Computed values

HSE06 run on oxygen vacancy in a TiN(001)/m-HfO2(010)/TiN(001) electrode stack, 9.9 angstrom from the electrode's outer atomic plane at interface no. 2, inside monoclinic HfO2, bonding partners 3 Hf, 9.4×10¹³ per square centimetre (remark: one site in one model) finished: stable charge state for E_F at the electrode Fermi level = 0.00 e, electron transfer to the electrode from the defect (QTAIM/Bader), number of electrons = 0.00, closest Hf-Hf approach across the vacancy = 3.28 Å
r2SCAN+rVV10 run on amorphous SiO2 with 4.1 OH/nm², reaction MoOF4 → MoOF3* + F* at a full inhibitor layer of bis(dimethylamino)dimethylsilane (bound by SiMe2(NMe2)2 + H* → SiC4H12N* + C2H7N; 2.1 per nm²), 1.45 nm² supercell (remark: not checked against measurements; a product has no bond to the surface, and might desorb; one patch of a glass that a learned potential made; the slab has a lower form) finished: energy change of reaction from isolated reactants to adsorbed products = -0.73 eV
r2SCAN+rVV10 run on cluster of 4 Au atoms on the clean β-Mo2N(001) surface, lowest-energy isomer identified, without surface reaction (remark: this method missed its lab check; the slab's magnetism may be an artefact) finished: binding energy per atom relative to isolated adatoms (positive = bound) = -0.06 eV, energy to remove one atom from the cluster as an isolated adatom = 0.30 eV, formation energy per atom relative to the bulk metal = -0.10 eV, E_b = (E_slab + n E_atom − E_cluster/slab)/n = 3.92 eV, ΔE of fission into supported clusters of size 2 and 2 = 3.26 eV
r2SCAN+rVV10 run on the CsCl-type NiAl(110) / one sheet of graphene / CsCl-type NiAl(110) junction, listed from the bottom up, matched at 8:18:8 surface cells, strained by up to 1.4%, close-packed rows parallel, taking the sheet's zigzag rows (remark: an idealized interface; a lower structure may exist) finished: interlayer spacing (between the lower NiAl and the graphene) = 3.63 Å, shortest Al-C distance (between the lower NiAl and the graphene) = 3.49 Å, shortest Ni-C distance (between the lower NiAl and the graphene) = 3.66 Å
harmonic transition-state theory on rev-vdW-DF2 run on surface reaction Ti(NH)Cl4_ads → TiCl4_ads + NH_ads at the N/Ti-terminated (100) surface of TiN (remark: this method missed its lab check on barriers; the barrier may be too low, as DFT didn't follow the whole path) finished: log10(k_1/s⁻¹), forward step, T = 200 °C = -8.4, log10(k_1/s⁻¹), forward step, T = 300 °C = -4.7, log10(k_1/s⁻¹), forward step, T = 400 °C = -2.2, log10 of the reverse reaction rate per site in s⁻¹ at unit coverages and 300 °C = -2.0
transition-state theory on rev-vdW-DF2//r2SCAN+rVV10 run on Si(100)-(2×1), with one H on each dimer atom, reaction Si-H* + RuCpEt(CO)2 → Si-RuEt(CO)2* + CpH (RuCpEt(CO)2 = dicarbonyl(cyclopentadienyl)(ethyl)ruthenium), 1.18 nm² cell, gas at 10 Pa (remark: this method missed its lab check on sticking probabilities) finished: log10 of the site-normalised net rate (s⁻¹) at 150 °C, parallel reactions not considered = -15.8, log10 of the site-normalised net rate (s⁻¹) at 250 °C, parallel reactions not considered = -12.8, log10 of the site-normalised net rate (s⁻¹) at 350 °C, parallel reactions not considered = -10.8, log10 of the site-normalised net rate (s⁻¹) at 450 °C, parallel reactions not considered = -9.3
r2SCAN run on N on O's site in amorphous In-Zn oxide (In:Zn = 1:3), charge -1, as a nitride ion, with N bonded to Zn at 1.91 Å, Zn at 1.93 Å, Zn at 1.94 Å, In at 2.05 Å (remark: a learned potential made the glass) finished: wavenumber of the highest harmonic normal mode of the defect in a frozen host = 658 cm-1, net Bader charge of that nitrogen atom = -1.51 e
DD-r2SCAN + one-dimensional multiphonon theory with HSE06 coupling run on 4H-carborundum in P6_3mc, S-on-Si substitution, at the k site of Si, total magnetic moment 1 μ_B for q = -1 and 0 μ_B for q = -2 (remark: such values missed their lab check badly, and real capture can be far faster) finished: direct MPE electron capture cross section at 300 K (initial charge -1) = 7.2e-17 cm²